First-principles data

r2SCAN+rVV10 predicts that HfOS (space group P63mc, No. 186) has a cell volume per atom of 15.6 Å3/atom. r2SCAN predicts that iron telluride (Fe4Te5) (space group P2/c, No. 13) has a cell volume per atom of 28.9 Å3/atom.